Computed values

With PET-MAD-S 1.6+D3(BJ) (machine-learned potential), we obtain for an atomically thin sheet of Sn3SiS4Se4 an average in-plane Young's modulus of the sheet of 66.65 N/m. With PBE, we obtain for an atomically thin sheet of B3P2N an average in-plane Young's modulus of the sheet of 164.3 N/m. Calculations on an atomically thin sheet of W3TeSe5 with PBEsol yield an average in-plane Young's modulus of the sheet of 119.1 N/m. Calculations on an atomically thin sheet of Ga6Te3Se2S with PBEsol yield an average in-plane Young's modulus of the sheet of 64.52 N/m. With PBEsol, we obtain for a sheet of AlIn5TeSe3S2 an average in-plane Young's modulus of the sheet of 52.17 N/m. With PBEsol, we obtain for an atomically thin sheet of AlBN2 an average in-plane Young's modulus of the sheet of 146.0 N/m. Calculations on an atomically thin sheet of Hf3Se2S4 with PET-MAD-S 1.6 (machine-learned potential) yield an average in-plane Young's modulus of the sheet of 67.76 N/m. Calculations on an atomically thin sheet of AlInSSe with PBEsol yield an average in-plane Young's modulus of the sheet of 63.29 N/m. Calculations on an atomically thin sheet of AlP with revPBE+D3(BJ) yield an average in-plane Young's modulus of the sheet of 57.03 N/m. With PET-OMAD-S (machine-learned potential), we obtain for an atomically thin sheet of Ga3In3S3TeSe2 an average in-plane Young's modulus of the sheet of 55.92 N/m. Calculations on an atomically thin sheet of HfTe2 with CHGNet 0.3.0 (machine-learned potential) yield an average in-plane Young's modulus of the sheet of 9.57 N/m. With MACE-MPA-0 (machine-learned potential), we obtain for an atomically thin sheet of GaSe an average in-plane Young's modulus of the sheet of 63.62 N/m. With PBE, we obtain for an atomically thin sheet of Si3GeC4 an average in-plane Young's modulus of the sheet of 155.7 N/m. With r2SCAN+D3(BJ), we obtain for an atomically thin sheet of Sn2SeS3 an average in-plane Young's modulus of the sheet of 73.16 N/m. Calculations on a sheet of Hf2ZrS6 with PBE yield an average in-plane Young's modulus of the sheet of 76.07 N/m. Calculations on a sheet of SnS2 with LDA yield an average in-plane Young's modulus of the sheet of 72.79 N/m. With PBE+D3, we obtain for an atomically thin sheet of AlN an average in-plane Young's modulus of the sheet of 115.7 N/m. With LDA, we obtain for an atomically thin sheet of Sn2Se3S an average in-plane Young's modulus of the sheet of 65.16 N/m. Calculations on an atomically thin sheet of MgBr2 with PBEsol yield an average in-plane Young's modulus of the sheet of 33.49 N/m. Calculations on an atomically thin sheet of Al4TeSeS2 with r2SCAN yield an average in-plane Young's modulus of the sheet of 76.74 N/m. Calculations on an atomically thin sheet of Ga2TeSe with PET-OMAD-S+D3(BJ) (machine-learned potential) yield an average in-plane Young's modulus of the sheet of 62.68 N/m.